Within PET-OMat-S (machine-learned potential), TaZnAl (space group P4/nmm) (remark: without LO-TO splitting) is found to have a highest phonon wavenumber at q = 0 (without LO–TO splitting) of 292 cm-1.